Calculated properties

Within PBE, the (11-20) facet of AlCdInO4 (R3m) (6.7 Å thick) is found to have a mean nearest-neighbor separation of 1.977 Å, a film thickness (nucleus to nucleus) of 5.760 Å and a closest atom–atom distance of 1.789 Å.

Al3Ni2Rh (C2/m) was studied in PBE, where its electronic density of states near the Fermi level (within about 0.4 eV) equals 0.465 states/eV per atom.

The (110) facet of AuPt (P4/mmm) (5.9 Å thick) was studied in PBE, where its electronic density of states near the Fermi level (within about 0.2 eV) equals 0.881 states/eV per atom.

Be3S2Se2Zn (R3m) was studied in PET-OMat-S (machine-learned potential), where its volume equals 17.3 Å³ per atom.

Within PBE, the (110) facet of HfN2Zr (P4/mmm) (6.8 Å thick) is found to have an electronic density of states near the Fermi level (within about 0.2 eV) of 0.338 states/eV per atom.

The (100) facet of GeSiW (I4mm) (8.1 Å thick) was studied in PBEsol, where its electronic density of states near the Fermi level (within about 0.2 eV) equals 0.546 states/eV per atom.

Within PBE, the (11-20) facet of AlGaN2 (P3m1) (7.9 Å thick) is found to have an ionisation energy of 5.67 eV.

Within optB86b-vdW, the (110) facet of rock-salt nickel oxide (7.4 Å thick) (remark: not the ground state; doubtful: it includes the strain energy of another functional's geometry) is found to have a γ_surf of 1.18 J m⁻².